Crystal & System & Method & Remark & Result \\
\hline
hydroxylated bixbyite In2O3(111), with 3.4 bridging OH per nm² & reaction OH* + N2H4 → NHNH2* + H2O (surface group's replacement), 1.78 nm² cell & r²SCAN+rVV10 & not checked against measurements; the barrier may be largely the molecule's release from another site & activation barrier (from the adsorbed state) 0.88 eV; transition-state energy (relative to the separated reactants) -0.57 eV; reverse barrier (from the adsorbed products) 0.46 eV; overall barrier (largest rise from any state to a later one, desorption included) 1.13 eV \\
α-cristobalite SiO2(101) with 4.9 single silanols per nm² & reaction O-SnBr3* + H2O → O-SnBr2(OH)* + HBr (co-reactant's ligand exchange; following O-H* + SnBr4 → O-SnBr3* + HBr; the grafted Sn is bonded to one O of the surface), 1.63 nm² cell & r²SCAN+rVV10 & this method missed its lab check on barriers & activation barrier (from the adsorbed state) 1.15 eV; transition-state energy (relative to the separated reactants) 0.11 eV; reverse barrier (from the adsorbed products) 0.07 eV; overall barrier (largest rise from any state to a later one, desorption included) 1.56 eV \\
Ge(001)-(2×1):H surface, apart from the reacting sites & reaction GeH3SiH3(g) → GeH3* + SiH3* (dissociative adsorption) at the two atoms of one dimer (bare Ge and bare Ge), 2.56 nm² surface cell & RPBE//r²SCAN+rVV10 & r2SCAN+rVV10 missed its lab check on barriers & activation barrier (from the adsorbed state) 0.65 eV; transition-state energy (relative to the separated reactants) 0.89 eV; reverse barrier 2.09 eV; overall barrier (largest rise from any state to a later one) 0.89 eV \\
bare GaAs(110) slab & etch step *GaF2 + HF(g) → *GaF2-F + H (on 1 As), where F is shared with Ga (HF splitting its H-F bond; once the site has reacted with 2 HF), 1.35 nm² surface cell & rev-vdW-DF2//r²SCAN+rVV10 & not checked against measurements; a barrierless path may exist; the molecule first splits at other atoms & activation barrier (from an intermediate) 0.45 eV; transition-state energy (relative to the separated reactants) -0.43 eV; reverse barrier (from an intermediate) 0.47 eV \\
H-terminated Si(111) (one H per surface Si atom) & etch step (*Si)3Si• + C2F6(g) → (*Si)3SiF + CF3(CF2)(g) (the dangling bond taking F from C2F6), 1.15 nm² surface cell & rev-vdW-DF2//r²SCAN+rVV10 & r2SCAN+rVV10 missed its lab check on barriers; semilocal DFT tends to lower or remove radicals' barriers & activation barrier (from the adsorbed state) 0.85 eV; transition-state energy (relative to the separated reactants) 0.68 eV; reverse barrier (from the adsorbed products) 1.33 eV; overall barrier (largest rise from any state to a later one, desorption included) 0.85 eV \\
GaN(0001), with OH on three in four of the top Ga atoms and H2O on the rest & reaction O-H* + Si2Cl6 → O-Si(SiCl3)Cl2* + HCl (first ligand exchange; SiCl3 = trichlorosilyl), 1.05 nm² cell & rev-vdW-DF2//r²SCAN+rVV10 & r2SCAN+rVV10 missed its lab check on barriers; a more strongly bound state lies off this path; other bonds change too; the polar slab has an unscreened field & activation barrier (from the adsorbed state) 0.63 eV \\
H-terminated Si$_{0.5}$Ge$_{0.5}$(100)-(2×1) surface with one H per dimer atom & etch step (*Ge)SiF3 + HF(g) + H2O(g) → *GeH + H2O(g) + SiF4(g) (HF breaking the last Si-Ge back bond, with H2O as the proton's relay; once the site has reacted with 2 HF), site with one Si atom initially bonded to three F (1.58, 1.59, 1.59 Å) and one Ge (2.37 Å), 1.22 nm² surface cell & ωB97M-V//r²SCAN+rVV10 & r2SCAN+rVV10 missed its lab check on barriers; a lower path may exist; one random arrangement of the alloy & activation barrier (from the adsorbed state) 1.29 eV; transition-state energy (relative to the separated reactants) 0.49 eV; reverse barrier (from the adsorbed products) 2.33 eV \\
clean monoclinic HfO$_{2}$ (-111) surface & reaction H2O → OH* + H* (dissociative adsorption), 1.31 nm² supercell & HSE06-D3(BJ)//r²SCAN+rVV10 & r2SCAN+rVV10 missed its lab check on barriers; a lower path may exist & activation barrier (from the adsorbed state) 0.33 eV; transition-state energy (relative to the separated reactants) -1.04 eV; reverse barrier 0.31 eV \\